First-principles data

DFT (r2SCAN) run on orthorhombic H₆Li₃Rh (space group Pnma, orthorhombic) finished: formation energy relative to the convex hull = 0.0 meV/atom, cohesive energy (E_coh) = 2.89 eV per atom, D_calc = 2.55 g cm⁻³
DFT (r2SCAN) run on hexagonal Pd₃Sn₂Sr (space group P6/mmm, hexagonal) finished: volume per atom = 22 A^3/atom
DFT (r2SCAN) run on monoclinic P₆PdSr (space group C2/m, monoclinic) finished: elastic modulus c44 = 53.6 GPa, elastic modulus c55 = 20.2 GPa, elastic modulus c66 = 36.6 GPa, elastic modulus c15 = 12.7 GPa, elastic modulus c25 = 14.5 GPa, elastic modulus c35 = 13.5 GPa
DFT (r2SCAN) run on CaRu4B4 (space group P42/n) finished: heat of formation = -0.4 eV per atom
r²SCAN+U run on tetragonal CeGe₄Mn₂O₁₂ (space group P4/nbm, tetragonal) finished: n(Ge 4s) per atom summed over filled states = 0.6, normalized first moment of the occupied Ge 4s projected density of states about the VBM = -8.69 eV, n(Ge 4p) per atom summed over filled states = 1.0, normalized first moment of the occupied Ge 4p projected density of states about the VBM = -5.61 eV, n(O 2p) per atom summed over filled states = 5.0, normalized first moment of the occupied O 2p projected density of states about the VBM = -3.89 eV
r²SCAN+U run on monoclinic NaO₅PPu (space group C2/c, monoclinic) finished: heat of formation = -2.9 eV per atom
DFT (r2SCAN) run on tetragonal FeRu₂Ta (space group P4/mmm, tetragonal) finished: Bader partial charge averaged over Ta sites = 1.33 e, Bader partial charge averaged over Fe sites = 0.53 e, Bader partial charge averaged over Ru sites = -0.93 e
r²SCAN+rVV10 run on tetragonal BrCl₅Rb₂Sn (space group I4mm, tetragonal), 119Sn Mössbauer spectroscopy finished: Sn Mössbauer shift δ (w.r.t. CaSnO₃ or SnO₂) = 0.72 mm/s, quadrupole splitting ΔEQ of Sn = 0.03 mm/s, main component Vzz of the EFG tensor at Sn = -0.38 ×10²¹ V/m², η of the EFG at Sn = 0.00
r²SCAN+rVV10 shifted to the HSE06 gap run on orthorhombic Cl₄CsLiNa₂ (space group Cmcm, orthorhombic) finished: n(0) = 1.61, high-frequency relative permittivity = 2.59, refractive index at 589 nm = 1.63, birefringence Δn at long wavelengths = 0.008, optical anisotropy Δn (589 nm) = 0.009, Abbe's number = 50
DFT (r2SCAN) run on TaV2Al4 (space group I4/mmm) finished: bulk modulus K = 138 GPa
DFT (r2SCAN) run on SrNb2V2O11 (space group R-3m) finished: V–O nearest-neighbor distance = 1.63 angstrom, Nb–O nearest-neighbor distance = 1.90 angstrom, Sr–O nearest-neighbor distance = 2.63 angstrom
r²SCAN+rVV10 run on C12H14AgF6N6P (space group C2/c) finished: n(Ag 4d) per atom summed over filled states = 9.8, normalized first moment of the occupied Ag 4d projected density of states about the VBM = -2.76 eV, n(C 2p) per atom summed over filled states = 2.6, normalized first moment of the occupied C 2p projected density of states about the VBM = -5.98 eV, n(P 3p) per atom summed over filled states = 0.8, normalized first moment of the occupied P 3p projected density of states about the VBM = -8.75 eV